Computed values

Formula  Space group  Method  Inverse screening length [Å⁻¹]
BaSnSeS2  Pnma, #62  a fit to the RPA's screening (on r2SCAN's bands)  1.27
ZnBeS2  I-42d, #122  a fit to the RPA's screening (on r2SCAN's bands)  1.32
TiO2  Fd-3m  a fit to the RPA's screening (on r2SCAN's bands)  1.03
SrTa2Si4O14  Pc, #7  a fit to the RPA's screening (on r2SCAN's bands)  1.30
GeSiAs2  Cm, #8  a fit to the RPA's screening (on r2SCAN's bands)  0.89
HgBe4I10  P1, #1  a fit to the RPA's screening (on r2SCAN's bands)  1.02
Pb2ZrGeO6  R3m  a fit to the RPA's screening (on r2SCAN's bands)  1.41
BaCdTe2  P3m1, #156  a fit to the RPA's screening (on r2SCAN's bands)  1.12
YWN3  R3c, #161  a fit to the RPA's screening (on r2SCAN's bands)  1.45
CdSiP2 chalcopyrite  -  a fit to the RPA's screening (on r2SCAN's bands)  1.24
β-Ga2O3  C2/m  a fit to the RPA's screening (on r2SCAN's bands)  1.46
SrThP2  R-3m, #166  a fit to the RPA's screening (on r2SCAN's bands)  1.25
Be2SeS  I-42d, #122  a fit to the RPA's screening (on r2SCAN's bands)  1.30
SrPtH4  P4/mmm, #123  a fit to the RPA's screening (on r2SCAN's bands)  1.19
beta-Bi2O3  -  a fit to the RPA's screening (on r2SCAN's bands)  1.27
GeSi5  P-3m1  a fit to the RPA's screening (on r2SCAN's bands)  1.22
GaVO4  Cmcm  a fit to the RPA's screening (on r2SCAN's bands)  1.42
ScAlO3  P63/mmc, #194  a fit to the RPA's screening (on r2SCAN's bands)  1.46
MgAlRhO4  Imma  a fit to the RPA's screening (on r2SCAN's bands)  1.45
BaSO3  R3m  a fit to the RPA's screening (on r2SCAN's bands)  1.37
BiGaO3  R3c, #161  a fit to the RPA's screening (on r2SCAN's bands)  1.42
CsSrH3  Pm-3m, #221  a fit to the RPA's screening (on r2SCAN's bands)  1.16
Al2Ti2GeO9  R-3c, #167  a fit to the RPA's screening (on r2SCAN's bands)  1.47
Ba4Zr3O10  I4/mmm, #139  a fit to the RPA's screening (on r2SCAN's bands)  1.39